Computed values

Reacted N2O (split into N2 (on Pt) and O (on Pt)) on bare Pt(111) (coverage 0.94 per nm²) was studied in r2SCAN on r2SCAN+rVV10 geometries (remark: other products may be lower), where its WF after adsorption equals 5.65 eV.